Simulation summary

## non-crystalline HfO2 with 6.7 surface OH groups per square nanometer, WCl5 adsorbed, 1.19 nm² supercell
transition-state theory on ωB97M-V//r2SCAN+rVV10 results
remark: not checked against measurements; includes a rearrangement of the surface; one patch of a glass that a learned potential made
Arrhenius activation energy of molecular desorption (250 °C): 3.12 eV
log10 of the rate constant of molecular desorption in s⁻¹ (150 °C): -19.0
log10 of the rate constant of molecular desorption in s⁻¹ (250 °C): -11.9
log10 of the rate constant of molecular desorption in s⁻¹ (350 °C): -7.1
log10 of the rate constant of molecular desorption in s⁻¹ (450 °C): -3.6

## non-crystalline SiO2 with 4.1 surface OH groups per square nanometer, tricarbonyl(trimethylenemethane)ruthenium adsorbed on a full inhibitor layer of butyl(dimethylamino)dimethylsilane (bound by SiMe2(nBu)(NMe2) + H* → SiC6H15* + C2H7N; 2.1 per nm²), less one molecule per cell,, 1.45 nm² supercell
transition-state theory on ωB97M-V//r2SCAN+rVV10 results
remark: not checked against measurements; one patch of a glass that a learned potential made; the slab has a lower form; with estimated vibrations
Arrhenius activation energy of molecular desorption (250 °C): 0.62 eV
log10 of the rate constant of molecular desorption in s⁻¹ (150 °C): 10.1
log10 of the rate constant of molecular desorption in s⁻¹ (250 °C): 11.5
log10 of the rate constant of molecular desorption in s⁻¹ (350 °C): 12.5

## bare tungsten(110), bis(acetylacetonato)dicarbonylruthenium adsorbed, 1.48 nm² supercell
transition-state theory on rev-vdW-DF2//r2SCAN+rVV10 results
remark: this method missed its lab check on desorption; crowded by its periodic images; the adsorbed molecule has a nearly broken bond
Arrhenius activation energy of molecular desorption (250 °C): 5.32 eV
log10 of the rate constant of molecular desorption in s⁻¹ (150 °C): -40.7
log10 of the rate constant of molecular desorption in s⁻¹ (250 °C): -28.5
log10 of the rate constant of molecular desorption in s⁻¹ (350 °C): -20.3
log10 of the rate constant of molecular desorption in s⁻¹ (450 °C): -14.4

## a-Si3N4 surface bearing 4.3 NH2 groups and 4.3 NH groups per nm², (benzene)(1,3-cyclohexadiene)ruthenium adsorbed on a full inhibitor layer of acetic acid (bound by AcOH + NH2* → C2H3O2* + NH3; 4.3 per nm²), less one molecule per cell,, 1.16 nm² supercell
transition-state theory on rev-vdW-DF2//r2SCAN+rVV10 results
remark: not checked against measurements; one patch of a glass that a learned potential made; the slab has a lower form; with estimated vibrations
Arrhenius activation energy of molecular desorption (250 °C): 0.61 eV
log10 of the rate constant of molecular desorption in s⁻¹ (150 °C): 10.6
log10 of the rate constant of molecular desorption in s⁻¹ (250 °C): 12.0
log10 of the rate constant of molecular desorption in s⁻¹ (350 °C): 13.0